We ran HSE06 on a substitutional Cd dopant in diamond (C) (charge -1, spin 1/2, about C3v symmetry, nucleus: Cd with 12 C at 1.90 to 2.60 Å, part of the defect, 1.94 Å from the atom with the most spin) (remark: the isotropic part lacks core polarization) and found that its principal component of the ¹¹¹Cd A tensor smallest in absolute value is 2.85 MHz, its middle-magnitude eigenvalue of the ¹¹¹Cd hyperfine tensor A is 491 MHz and its cadmium-111 principal hyperfine constant largest in magnitude is 491 MHz.